First-principles data

compound  space group  system  method  remark  result  experimental value
NiZnAs  P4/nmm  (1 0 0)-oriented surface, spin-paired calculation  r2SCAN meta-GGA  -  surface energy σ 0.93 J m⁻²  -
Ti₁₆Ge₈O₄₇Se  P1  -  HSE06 hybrid DFT  -  E_f -2.62 eV per atom  -
HgGa₂O₄  Pnma  -  HSE06 hybrid DFT  -  calculated E_gap 2.96 eV  -
SrCu2O4  I41/amd  -  HSE06 hybrid DFT  -  magnetic moment 0.00 Bohr magnetons per atom  -
Ni₁₂GaTe₂₀Cl₃  P-3m1  -  r2SCAN+rVV10  -  volume per atom 23.6 Å³ per atom  -
V2S3  P21/m  (10-1) surface  r2SCAN meta-GGA  on (10−1), C next to V, H to S  E_a(CH₄* dissociation, r2SCAN) 2.14 eV; dissociative adsorption barrier of gas-phase CH₄ (r2SCAN) 2.06 eV; r2SCAN dissociative adsorption energy of CH₄ (adjacent fragments) 1.56 eV; CH₄ dissociation TS energy (r2SCAN) 2.06 eV  -
lanthanum lutetium oxide (LaLuO₃)  R-3  (02-21)-oriented surface  r2SCAN meta-GGA  -  surface energy σ 0.89 J m⁻²  -
Li2SrHf2N4  R-3m  -  r2SCAN meta-GGA  -  magnetic moment 0.00 Bohr magnetons per atom  -
NiSi₃P₄  I-42m  -  the study of doping limits (r2SCAN, against HSE06's band edges)  -  p-type pinning level E_pin − E_VBM -0.93 eV; n-type Fermi-level limit below E_C -0.24 eV  -
ThCr2Si2-type LaIr₂Si₂  -  -  DFT (PBEsol)  -  K_0 163 GPa  -
NiPdF₆  R-3  -  r2SCAN+U  -  G 35 GPa; modulus of elasticity 85 GPa  -
Mn₇O₈  Fm-3m  -  r2SCAN+U  -  G 65 GPa; modulus of elasticity 169 GPa  -
C15b CaMgNi₄  -  (3 1 1)-oriented surface  r2SCAN meta-GGA  -  surface energy σ 1.47 J m⁻²  -
CaCu₄Zn₅In₂  P4/mbm  (2 1 1)-oriented surface  r2SCAN meta-GGA  -  surface energy σ 1.16 J m⁻²  -
TaNb2SnC2  P63/mmc  -  r2SCAN meta-GGA  -  G 106 GPa; modulus of elasticity 274 GPa  -
Zr₉C₄O₂  P-3c1  He in an interstitial position  r2SCAN meta-GGA  -  He binding energy (one added atom) -2.16 eV; relaxation volume Ω_rel of an interstitial helium atom 3.4 Å3; difference in total cell magnetic moment (with minus without one interstitial He atom) -5.89 μ_B  -
CsAgHfTeSe₂  Cmcm  -  r2SCAN+rVV10  -  K_0 33 GPa  -
Ba2CdMnO4  P3121  -  r2SCAN+U  -  highest magnetic moment on any atom 3.88 μ_B; magnetization 0.00 T; E(lowest non-FM order) − E(FM) -7 meV per magnetic atom  -
Tl2TiO5  Pnma  -  r2SCAN+rVV10  -  self-trapping energy of the hole polaron 0.41 eV; STH level depth 1.11 eV  -
Y₂₃CuAl₈O₄₈  Pm  -  r2SCAN meta-GGA  -  volume per atom 13.0 Å³ per atom  -
MoO3  Fdd2  -  r2SCAN meta-GGA  -  E_f -1.98 eV per atom  MoO3 (Pnma): formation enthalpy = -755 kJ/mol (298 K)
La₃MnAlS₇  P6₃  -  HSE06 hybrid DFT  -  calculated E_gap 3.00 eV  -
ZnGa14GeN16  Pmm2  -  r2SCANh  -  magnetic moment 0.00 Bohr magnetons per atom  -
Sc₃Ni₇B₂  Cmmm  -  r2SCAN meta-GGA  -  G 63 GPa; modulus of elasticity 168 GPa  -